First-principles data

Task: estimate the PBEsol on HSE06 geometries result for the point defect Pt_{Al} in 2H-AlN (charge -1, spin 1, about Cs symmetry, nucleus: Pt with 4 N at 2.11 to 2.17 Å, part of the defect and with the most spin) (remark: transition-metal guests' couplings missed their lab check; much of the isotropic part may be the PAW potential's error; the orbital term is left out, and may be large).
Answer: isotropic ¹⁹⁵Pt hyperfine coupling constant A_iso -428 MHz

Q: What does r²SCAN on HSE06 geometries give for the Sb_{Si}–Pt_{Si} pair in c-Si (charge 0, spin 1/2, about Cs symmetry, nucleus: Pt with 3 Si at 2.30 to 2.33 Å and 1 Sb at 2.55 Å, part of the defect and with the most spin) (remark: transition-metal guests' couplings missed their lab check; much of the isotropic part may be the PAW potential's error; the orbital term is left out, and may be large; in a test radical the isotropic part was over 25% off the all-electron value)?
A: The isotropic ¹⁹⁵Pt hyperfine coupling constant A_iso is -374 MHz.

Task: estimate the PBEsol on HSE06 geometries result for the point defect Pt_{Zr} in monoclinic ZrO2 (space group P2_1/c) (charge +1, spin 1/2, about C1 symmetry, nucleus: Pt with 6 O at 1.93 to 2.10 Å, part of the defect, 1.93 Å from the atom with the most spin) (remark: transition-metal guests' couplings missed their lab check; much of the isotropic part may be the PAW potential's error; the orbital term is left out, and may be large).
Answer: isotropic ¹⁹⁵Pt hyperfine coupling constant A_iso -523 MHz